Calculated properties

formula	system	method	remark	result
amorphous Si₃N₄ with surface densities of 4.3 NH₂ and 4.3 NH per nm²	Mo(C6H6)2 adsorbed on a full inhibitor layer of acetylacetone (enol) (bound by Hacac + NH2* → C5H7O2* + NH3; 3.4 per nm²), A = 1.16 nm² per cell	transition-state theory on HSE06-D3(BJ)//r2SCAN+rVV10	not checked against measurements; a structure isn't fully relaxed; one patch of a glass that a learned potential made; the slab has a lower form; with estimated vibrations	Arrhenius Ea for molecular desorption at 250 °C 0.51 eV; log10 k_des (k_des in s⁻¹) for desorption of the intact molecule at 150 °C 10.3; log10 k_des (k_des in s⁻¹) for desorption of the intact molecule at 250 °C 11.5; log10 k_des (k_des in s⁻¹) for desorption of the intact molecule at 350 °C 12.3
bare TaN(100), cubic phase, distorted	MoO2Br2 adsorbed, A = 1.54 nm² per cell	transition-state theory on rev-vdW-DF2//r2SCAN+rVV10	not checked against measurements; its electronic state is in doubt; the ideal slab's distortion is peculiar to this cell	Arrhenius Ea for molecular desorption at 250 °C 5.70 eV; log10 k_des (k_des in s⁻¹) for desorption of the intact molecule at 150 °C -48.5; log10 k_des (k_des in s⁻¹) for desorption of the intact molecule at 250 °C -35.4; log10 k_des (k_des in s⁻¹) for desorption of the intact molecule at 350 °C -26.6; log10 k_des (k_des in s⁻¹) for desorption of the intact molecule at 450 °C -20.3
bare TiN(100)	bis(ethylcyclopentadienyl)ruthenium adsorbed on a full inhibitor layer of acetone (bound by acetone → C3H5O* + ½ H2; 3.4 per nm²), 1.78 nm² cell	transition-state theory on r2SCAN+rVV10	not checked against measurements; with estimated vibrations	Arrhenius Ea for molecular desorption at 250 °C 0.59 eV; log10 of the attempt frequency for molecular desorption in s⁻¹ at 250 °C 18.2; log10 k_des (k_des in s⁻¹) for desorption of the intact molecule at 150 °C 11.2; log10 k_des (k_des in s⁻¹) for desorption of the intact molecule at 250 °C 12.5
bare (0001) face of ruthenium	bis(acetylacetonato)dicarbonylruthenium adsorbed on a full inhibitor layer of acetic acid (bound by AcOH → C2H3O2* + ½ H2; 7.6 per nm²), less one molecule per cell,, A = 1.57 nm² per cell	transition-state theory on rev-vdW-DF2//r2SCAN+rVV10	not checked against measurements; with estimated vibrations	Arrhenius Ea for molecular desorption at 250 °C 0.64 eV; log10 k_des (k_des in s⁻¹) for desorption of the intact molecule at 150 °C 11.0; log10 k_des (k_des in s⁻¹) for desorption of the intact molecule at 250 °C 12.5
bare (110) face of molybdenum	tris(tert-butoxy)(hydroxy)silane adsorbed on a full inhibitor layer of (dimethylamino)trimethylsilane (bound by SiMe3(NMe2) → SiC5H14N* + ½ H2; 2.0 per nm²), less one molecule per cell,, A = 1.54 nm² per cell	transition-state theory on rev-vdW-DF2//r2SCAN+rVV10	not checked against measurements; with estimated vibrations	Arrhenius Ea for molecular desorption at 250 °C 1.11 eV; log10 k_des (k_des in s⁻¹) for desorption of the intact molecule at 150 °C 7.3; log10 k_des (k_des in s⁻¹) for desorption of the intact molecule at 250 °C 9.9; log10 k_des (k_des in s⁻¹) for desorption of the intact molecule at 350 °C 11.6
amorphous SiO₂ surface bearing 4.1 OH groups per nm²	trimethylgallium adsorbed on a full inhibitor layer of (dimethylamino)trimethylsilane (bound by SiMe3(NMe2) + H* → SiC3H9* + C2H7N; 2.8 per nm²), A = 1.45 nm² per cell	transition-state theory on r2SCAN+rVV10	not checked against measurements; one patch of a glass that a learned potential made; the slab has a lower form; with estimated vibrations	Arrhenius Ea for molecular desorption at 250 °C 0.41 eV; log10 of the attempt frequency for molecular desorption in s⁻¹ at 250 °C 16.1; log10 k_des (k_des in s⁻¹) for desorption of the intact molecule at 150 °C 11.2; log10 k_des (k_des in s⁻¹) for desorption of the intact molecule at 250 °C 12.2; log10 k_des (k_des in s⁻¹) for desorption of the intact molecule at 350 °C 12.8
bare Co(0001)	dicarbonyl(cyclopentadienyl)cobalt adsorbed on a full inhibitor layer of acetylacetone (enol) (bound by Hacac → C5H7O2* + ½ H2; 2.7 per nm²), less one molecule per cell,, 1.47 nm² cell	transition-state theory on r2SCAN+rVV10	not checked against measurements; with estimated vibrations	Arrhenius Ea for molecular desorption at 250 °C 2.30 eV; log10 of the attempt frequency for molecular desorption in s⁻¹ at 250 °C 18.7; log10 k_des (k_des in s⁻¹) for desorption of the intact molecule at 150 °C -8.8; log10 k_des (k_des in s⁻¹) for desorption of the intact molecule at 250 °C -3.5; log10 k_des (k_des in s⁻¹) for desorption of the intact molecule at 350 °C 0.0
amorphous MoO₃ slab with a surface OH density of 4.1 per nm², modeling the native oxide on molybdenum	H2 adsorbed on a full inhibitor layer of bis(dimethylamino)dimethylsilane (bound by SiMe2(NMe2)2 + H* → SiC4H12N* + C2H7N; 2.0 per nm²), A = 1.46 nm² per cell	transition-state theory on optB88-vdW//r2SCAN+rVV10	r2SCAN+rVV10 missed its lab check on layers' densities and losses; one patch of a glass that a learned potential made	Arrhenius Ea for molecular desorption at 250 °C 0.09 eV; log10 k_des (k_des in s⁻¹) for desorption of the intact molecule at 150 °C 12.0; log10 k_des (k_des in s⁻¹) for desorption of the intact molecule at 250 °C 12.3; log10 k_des (k_des in s⁻¹) for desorption of the intact molecule at 350 °C 12.4; log10 k_des (k_des in s⁻¹) for desorption of the intact molecule at 450 °C 12.5
bare (111) face of copper	HfCl4 adsorbed on a full inhibitor layer of diethyl disulfide (bound by Et2S2 → 2 C2H5S*; 2.7 per nm²), less one molecule per cell,, A = 1.48 nm² per cell	transition-state theory on rev-vdW-DF2//r2SCAN+rVV10	not checked against measurements; the inhibitors move aside, over an unknown barrier; the reference layer relaxed to a lower form; with estimated vibrations	Arrhenius Ea for molecular desorption at 250 °C 1.47 eV; log10 k_des (k_des in s⁻¹) for desorption of the intact molecule at 150 °C -0.7; log10 k_des (k_des in s⁻¹) for desorption of the intact molecule at 250 °C 2.7; log10 k_des (k_des in s⁻¹) for desorption of the intact molecule at 350 °C 5.0
amorphous HfO₂ surface bearing 6.7 OH groups per nm²	tetrakis(dimethylamido)hafnium adsorbed on a full inhibitor layer of phenylphosphonic acid (bound by PhPO3H2 + OH* → PC6H5O3* + H* + H2O; 3.3 per nm²), less one molecule per cell,, A = 1.19 nm² per cell	transition-state theory on r2SCAN+rVV10	not checked against measurements; one patch of a glass that a learned potential made; with estimated vibrations	Arrhenius Ea for molecular desorption at 250 °C 0.81 eV; log10 of the attempt frequency for molecular desorption in s⁻¹ at 250 °C 19.1; log10 k_des (k_des in s⁻¹) for desorption of the intact molecule at 150 °C 9.4; log10 k_des (k_des in s⁻¹) for desorption of the intact molecule at 250 °C 11.3; log10 k_des (k_des in s⁻¹) for desorption of the intact molecule at 350 °C 12.5
bare (110) face of tungsten	tetrakis(dimethylamido)molybdenum adsorbed on a full inhibitor layer of aniline (bound by aniline → C6H6N* + ½ H2; 2.7 per nm²), A = 1.48 nm² per cell	transition-state theory on optB88-vdW//r2SCAN+rVV10	not checked against measurements; with estimated vibrations	Arrhenius Ea for molecular desorption at 250 °C 0.88 eV; log10 k_des (k_des in s⁻¹) for desorption of the intact molecule at 150 °C 8.1; log10 k_des (k_des in s⁻¹) for desorption of the intact molecule at 250 °C 10.2; log10 k_des (k_des in s⁻¹) for desorption of the intact molecule at 350 °C 11.5
amorphous Ta₂O₅ surface bearing 4.7 OH groups per nm²	tricarbonyl(trimethylenemethane)ruthenium adsorbed on a full inhibitor layer of butylphosphonic acid (bound by BuPO3H2 + OH* → PC4H10O3* + H2O; 4.7 per nm²), less one molecule per cell,, A = 1.27 nm² per cell	transition-state theory on HSE06-D3(BJ)//r2SCAN+rVV10	not checked against measurements; one patch of a glass that a learned potential made; the reference layer relaxed to a lower form; the slab has a lower form; with estimated vibrations	Arrhenius Ea for molecular desorption at 250 °C 0.54 eV; log10 k_des (k_des in s⁻¹) for desorption of the intact molecule at 150 °C 11.1; log10 k_des (k_des in s⁻¹) for desorption of the intact molecule at 250 °C 12.3
model ruthenium native oxide, disordered RuO₂ on Ru(0001), OH density 3.8 per nm²	bis(ethylcyclopentadienyl)ruthenium adsorbed on a full inhibitor layer of acetylacetone (enol) (bound by Hacac + OH* → C5H7O2* + H2O; 2.5 per nm²), less one molecule per cell,, A = 1.57 nm² per cell	transition-state theory on rev-vdW-DF2//r2SCAN+rVV10	not checked against measurements; its electronic state is in doubt; one patch of a glass that a learned potential made; with estimated vibrations	Arrhenius Ea for molecular desorption at 250 °C 1.00 eV; log10 k_des (k_des in s⁻¹) for desorption of the intact molecule at 150 °C 6.4; log10 k_des (k_des in s⁻¹) for desorption of the intact molecule at 250 °C 8.6; log10 k_des (k_des in s⁻¹) for desorption of the intact molecule at 350 °C 10.2
bare (111) face of rhodium	tricarbonyl(trimethylenemethane)ruthenium adsorbed on a full inhibitor layer of (dimethylamino)trimethylsilane (bound by SiMe3(NMe2) → SiC5H14N* + ½ H2; 2.0 per nm²), A = 0.99 nm² per cell	transition-state theory on optB88-vdW//r2SCAN+rVV10	not checked against measurements; its electronic state is in doubt; r2SCAN+rVV10's magnetism here may be an artefact; with estimated vibrations	Arrhenius Ea for molecular desorption at 250 °C 0.81 eV; log10 k_des (k_des in s⁻¹) for desorption of the intact molecule at 150 °C 7.9; log10 k_des (k_des in s⁻¹) for desorption of the intact molecule at 250 °C 9.8; log10 k_des (k_des in s⁻¹) for desorption of the intact molecule at 350 °C 11.0
clean C54-TiSi₂(001) surface	(2,4-dimethylpentadienyl)(ethylcyclopentadienyl)ruthenium adsorbed, A = 1.57 nm² per cell	transition-state theory on r2SCAN+rVV10	not checked against measurements; the adsorbed molecule has a nearly broken bond; the slab has a lower form	Arrhenius Ea for molecular desorption at 250 °C 2.90 eV; log10 of the attempt frequency for molecular desorption in s⁻¹ at 250 °C 19.0; log10 k_des (k_des in s⁻¹) for desorption of the intact molecule at 150 °C -15.5; log10 k_des (k_des in s⁻¹) for desorption of the intact molecule at 250 °C -8.9; log10 k_des (k_des in s⁻¹) for desorption of the intact molecule at 350 °C -4.4; log10 k_des (k_des in s⁻¹) for desorption of the intact molecule at 450 °C -1.2
amorphous Al2O3 with 7.2 OH per nm²	MoCl5 adsorbed on a full inhibitor layer of pinacolborane (bound by HBpin + H* → BC6H12O2* + H2; 2.7 per nm²), less one molecule per cell,, 1.11 nm² cell	transition-state theory on r2SCAN+rVV10	not checked against measurements; one patch of a glass that a learned potential made; the slab has a lower form; with estimated vibrations	Arrhenius Ea for molecular desorption at 400 °C 1.35 eV; log10 of the attempt frequency for molecular desorption in s⁻¹ at 400 °C 19.0; log10 k_des (k_des in s⁻¹) for desorption of the intact molecule at 250 °C 6.0; log10 k_des (k_des in s⁻¹) for desorption of the intact molecule at 400 °C 8.9; log10 k_des (k_des in s⁻¹) for desorption of the intact molecule at 550 °C 10.8